Computed values

- ZnRuAs (space group P-62m): GGA-PBEsol V/N 15 Å³ per atom